DFT results

HSE06 predicts that complex of one oxygen vacancy and 2 fluorine atoms near the a-La2O3/a-HfO2 interface (at a depth of 0.5 Å in amorphous HfO2 from interface 1) (remark: one site in one model; a lower structure may be missing; includes a wider rearrangement of the stack; not checked against measurements) has a binding energy (positive if bound) relative to 2 separate atoms of interstitial F 5.8 Å into the amorphous HfO2, Fermi level at mid-gap of amorphous La2O3 of 3.64 eV.